Simulation summary

Calculations on B20 chromium monosilicide with DFT-LDA yield a net magnetization of 0.00 μ_B/atom.

Calculations on the (100) surface plane of AlLi2O4V (space group Pmmn, No. 59) (8.1 Å thick layer) with r2SCAN+D3(BJ)-ATM yield a net magnetization of 0.25 μ_B/atom.

With PW91, we obtain for bcc iron (space group Im-3m, No. 229) a net magnetization of 2.15 μ_B/atom. Measurements on it find a saturation moment per atom of 2.216 μB (extrapolated to 0 K).

Calculations on Fe3CoPdNi (space group Amm2) with DFT-LDA yield a net magnetization of 1.71 μ_B/atom.

Calculations on chromium(III) oxychloride (space group Pmmn, No. 59) with vdW-DF-C09 yield a net magnetization of 1.00 μ_B/atom.

Calculations on the (11-20) surface plane of CoRh (space group P-6m2, No. 187) (6.5 Å thick layer) with vdW-DF-cx yield a net magnetization of 1.21 μ_B/atom.

With SCAN, we obtain for FeW3 (space group Fm-3m, No. 225) a net magnetization of 0.51 μ_B/atom.

With GGA-PBEsol, we obtain for awaruite (FeNi3) a net magnetization of 1.19 μ_B/atom. When it is measured, the saturation moment per atom is 1.2 μB (Cu3Au type, ordered, approximate).

Calculations on HfO6RuSr2 (space group I4/m, No. 87) with r²SCAN yield a net magnetization of 0.20 μ_B/atom.

With DFT-LDA, we obtain for the (110) surface plane of CdCoIrSi (space group P4mm, No. 99) (4.0 Å thick layer) a net magnetization of 0.29 μ_B/atom.

Calculations on the (0001) surface plane of Co2Fe (space group P-3m1, No. 164) (12.3 Å thick layer) with GGA-PBEsol yield a net magnetization of 1.99 μ_B/atom.

Calculations on the (11-20) surface of LiGdSe2 (space group R-3m) (4.1 Å film) with GGA-PBEsol yield a net magnetization of 1.75 μ_B/atom.

Calculations on CoIr (space group P4/mmm) with GGA-PBEsol yield a net magnetization of 0.45 μ_B/atom.

With DFT-LDA, we obtain for a thin film exposing the (100) face of lithium iron arsenide (approximately 8 Å thick, with Na on the outermost Li sites) a net magnetization of 0.43 μ_B/atom.

With DFT-LDA, we obtain for a (111) film of Co (about 10 Å thick, with Cu for the outermost Co) a net magnetization of 0.96 μ_B/atom.

Calculations on the (111) surface plane of γ′-Co3W (6.2 Å thick layer) with GGA-PBE yield a net magnetization of 0.38 μ_B/atom.

Calculations on L21 Co2CrSi with optB88-vdW yield a net magnetization of 1.00 μ_B/atom.

With GGA-PBEsol, we obtain for TiNbO4 (space group I-4m2) a net magnetization of 0.11 μ_B/atom.

With GGA-PBE, we obtain for a thin film exposing the (010) face of CoFe (approximately 12 Å thick, {110} in cubic notation, with manganese replacing the outermost iron) a net magnetization of 2.24 μ_B/atom.

Calculations on the (11-20) surface plane of FeMnTe2 (space group P-3m1, No. 164) (4.1 Å thick layer) with GGA-PBE yield a net magnetization of 2.03 μ_B/atom.

With PW91, we obtain for NiPd (space group R-3m) a net magnetization of 0.52 μ_B/atom.

Calculations on Au2Mn (space group I4/mmm, No. 139) with GGA-PBEsol yield a net magnetization of 1.33 μ_B/atom. In the lab, it shows a saturation moment per atom of 1.16 μB (in a saturating field, field-induced ferromagnetic state, above 20 kOe).

Calculations on the (110) surface plane of Cu2ErY (space group Fm-3m, No. 225) (4.8 Å thick layer) with GGA-PBE yield a net magnetization of 0.83 μ_B/atom.

Calculations on the (110) surface plane of Ni2PdPt (space group Pmmm, No. 47) (6.5 Å thick layer) with r²SCAN yield a net magnetization of 0.72 μ_B/atom.

With rev-vdW-DF2, we obtain for a two-dimensional crystal of manganese phosphorus triselenide (space group C2/m, No. 12) (2-layer slab) a net magnetization of 0.91 μ_B/atom.

With GGA-PBE, we obtain for the (10-10) surface plane of MnTe2Zn (space group P-3m1, No. 164) (10.7 Å thick layer) a net magnetization of 1.21 μ_B/atom.

With HSE, we obtain for As2FeLi2MnO8 (space group Pmc2_1, No. 26) (remark: not the ground state) a net magnetization of 0.64 μ_B/atom.

Calculations on the (001) surface plane of ramsdellite manganese dioxide (space group Pnma, No. 62) (9.3 Å thick layer) with PW91 (remark: not the ground state) yield a net magnetization of 1.00 μ_B/atom.

With rev-vdW-DF2, we obtain for a two-dimensional crystal of As3Cl3Mn2P2 (space group P31m, No. 157) (1L) a net magnetization of 0.80 μ_B/atom.

Calculations on a sheet of MgFeClBr3 with HSE yield a net magnetization of 0.67 μ_B/atom.

Calculations on the (101) surface plane of Sr-122 (space group I4/mmm, No. 139) (3.8 Å thick layer) with r²SCAN yield a net magnetization of 1.05 μ_B/atom.

Calculations on the (110) surface of FeCoNi2 (space group Pmmm) (4.0 Å film) with PW91 yield a net magnetization of 1.50 μ_B/atom.